Simulation summary

[r²SCAN] VRh [P2/m], +2% biaxial strain in the (001) plane: maximum first-shell V–neighbour separation r_max = 2.809 Å, lattice strain perpendicular to the (001) planes = -1.598 %